Computed values

crystal  case  theory  remark  shortest Ga_ads–Co_surf bond distance [Å]  largest Ga-C bond length change, adsorbed minus free molecule [Å]  largest C-H bond length change, adsorbed minus free molecule [Å]
GaEt3 adsorbed on bare Co(0001)  coverage 1.19 per nm², intact  r2SCAN+rVV10  at best metastable, as a reacted form is lower in r2SCAN+rVV10  2.56  0.081  0.032